First-principles data

Mg3Zn15Ge2F40 (P1) / r2SCAN / mean LO-phonon energy ELO 49 meV
behierite (TaBO4) / r2SCAN / mean LO-phonon energy ELO 95 meV
K2WO4 (C2/m) / r2SCAN / mean LO-phonon energy ELO 29 meV
CaSi(BO3)2 (R-3) / r2SCAN / mean LO-phonon energy ELO 85 meV